DFT results

MgMn$_2$MoO$_6$ (R3) by r²SCAN+U => calculated density 4.92 g/cc, signed distance to the hull of all other phases (positive above) 53 meV atom⁻¹